Simulation summary

According to HSE, Mg2Ag3AsO6 (space group P3_112) has a calculated minimum direct band gap of 2.18 eV and a calculated band gap in the presence of spin-orbit coupling of 2.17 eV.
According to HSE, NbInZn2N4 (space group I-42m) has a calculated minimum direct band gap of 3.26 eV and a calculated band gap in the presence of spin-orbit coupling of 3.04 eV.
According to HSE, MgInPSe (space group Pmn21) has a calculated minimum direct band gap of 2.16 eV.
According to HSE, Al15Mg6Li11As4Se8S20 (space group P-42m) has a calculated minimum direct band gap of 3.68 eV and a calculated band gap in the presence of spin-orbit coupling of 3.62 eV.
At the HSE level, W2SeS3 (space group P-6m2) shows a calculated minimum direct band gap of 1.43 eV and a calculated band gap in the presence of spin-orbit coupling of 1.14 eV.
At the HSE level, Na2Mg2OS2 (space group I4/mmm) shows a calculated minimum direct band gap of 4.45 eV.
At the HSE level, CuCa2O2Br (space group R-3m) shows a calculated minimum direct band gap of 4.26 eV, a calculated band gap in the presence of spin-orbit coupling of 4.18 eV, a ρ of 3.69 g cm⁻³ and a formation energy with respect to competing phases of -16 meV per atom.
At the HSE level, KNaCaSnO4 (space group I-4) shows a calculated minimum direct band gap of 4.40 eV and a ρ of 3.42 g cm⁻³.